{"compound": "HgTcF6", "space_group": "No. 12", "method": "BEEF-vdW", "mean density of states in a window of roughly ±0.4 eV centred on EF [states/eV per atom]": 0.879}
{"compound": "Sc6Al2N", "space_group": "No. 225", "system": "gallium substituting for aluminum (Ga_{Al}), on 1 of 8 sublattice sites", "method": "r²SCAN+rVV10", "mean density of states in a window of roughly ±0.4 eV centred on EF [states/eV per atom]": 0.821}
{"compound": "Pd2CuAl4", "space_group": "No. 123", "method": "vdW-DF-C09", "mean density of states in a window of roughly ±0.4 eV centred on EF [states/eV per atom]": 0.299}
{"compound": "Mn2Zr2CGe2", "space_group": "No. 139", "system": "neutral missing carbon atom (V_{C}), 35-atom host supercell", "method": "r2SCAN meta-GGA", "mean density of states in a window of roughly ±0.4 eV centred on EF [states/eV per atom]": 0.481, "spin polarisation in the vicinity of the Fermi level [%]": -22.60, "total magnetization of the cell [μB]": 33.23, "largest local spin magnetic moment μ_spin [μB]": 3.307}
{"compound": "Rh2Sb", "space_group": "No. 62", "system": "neutral antimony-on-rhodium antisite defect (Sb_{Rh}) (site 2 of 2), 24-atom host supercell", "method": "DFT-LDA", "mean density of states in a window of roughly ±0.4 eV centred on EF [states/eV per atom]": 0.550}
{"compound": "Nb3Se4", "space_group": "No. 176", "system": "cobalt substituting for niobium (Co_{Nb}), on 1 of 12 sublattice sites", "method": "DFT (PBEsol)", "mean density of states in a window of roughly ±0.4 eV centred on EF [states/eV per atom]": 0.443, "spin polarisation in the vicinity of the Fermi level [%]": -9.39, "total magnetization of the cell [μB]": 1.301, "largest local spin magnetic moment μ_spin [μB]": 1.218}
{"compound": "TiAl3", "space_group": "No. 139", "method": "DFT (PBEsol)", "mean density of states in a window of roughly ±0.4 eV centred on EF [states/eV per atom]": 0.385}
{"compound": "AuCu2SiS4", "space_group": "I-42m", "method": "MGGAC", "remark": "doubtful: the average over energy may be far from the value at the Fermi level itself, and can even change the other way", "mean density of states in a window of roughly ±0.4 eV centred on EF [states/eV per atom]": 0.534}
{"compound": "Ta2VN3", "space_group": "No. 187", "system": "oxygen substituting for nitrogen (O_{N}) (next to 6 Ta), on 1 of 12 sublattice sites", "method": "DFT (PBEsol)", "mean density of states in a window of roughly ±0.4 eV centred on EF [states/eV per atom]": 0.161}
{"compound": "Li2IrSi3", "space_group": "P63/mmc", "method": "AM05", "mean density of states in a window of roughly ±0.4 eV centred on EF [states/eV per atom]": 0.280}
{"compound": "Nb3In", "space_group": "No. 223", "system": "manganese substituting for indium (Mn_{In}), on 1 of 8 sublattice sites", "method": "r2SCAN meta-GGA", "mean density of states in a window of roughly ±0.4 eV centred on EF [states/eV per atom]": 1.127}
{"compound": "ordered Cs2MgPbAs0.5P1.5", "space_group": "No. 42", "method": "DFT (PBEsol)", "mean density of states in a window of roughly ±0.4 eV centred on EF [states/eV per atom]": 0.218, "enthalpy of mixing ΔH_mix from the P-4m2 end members Cs2MgPbP2 and Cs2MgPbAs2 [meV atom⁻¹]": 0.180}
{"compound": "NbZn2Al", "space_group": "P4/mmm", "system": "neutral Nb vacancy, 32-atom cell", "method": "DFT (PBEsol)", "mean density of states in a window of roughly ±0.4 eV centred on EF [states/eV per atom]": 0.246}
{"compound": "EuFe2Si2", "space_group": "I4/mmm", "system": "Ba substituting for Eu, 1 in 5", "method": "DFT (PBEsol)", "mean density of states in a window of roughly ±0.4 eV centred on EF [states/eV per atom]": 1.732, "spin polarisation in the vicinity of the Fermi level [%]": 62.70, "total magnetization of the cell [μB]": 23.69, "largest local spin magnetic moment μ_spin [μB]": 6.615}
{"compound": "4Hc-TaSe2", "method": "mBEEF", "mean density of states in a window of roughly ±0.4 eV centred on EF [states/eV per atom]": 0.640}
{"compound": "CaAgCu4", "space_group": "No. 216", "system": "sodium substituting for calcium (Na_{Ca}), on 1 of 4 sublattice sites", "method": "r2SCAN meta-GGA", "mean density of states in a window of roughly ±0.4 eV centred on EF [states/eV per atom]": 0.335}